Calculated properties

crystal; case; theory; remark; average initial-state O 1s BE shift vs. the same atoms in the defect-free cell [eV]
amorphous InGaZnO4 of low density (5.53 g/cm³); "21 non-hydroxyl O atoms (those within 4 Å of the defect) at an O vacancy holding two H (charge +2; as one H on metal and a hydroxyl; the missing O was bonded to 2 In and 1 Zn; nearest metals In at 2.1 Å, In at 2.1 Å, Zn at 2.6 Å, Zn at 3.6 Å and Zn at 3.6 Å)"; DFT-r2SCAN; "not checked against measurements; a learned potential made the glass; without the cell's charged background, about 0.2 eV higher per unit of positive charge"; 0.26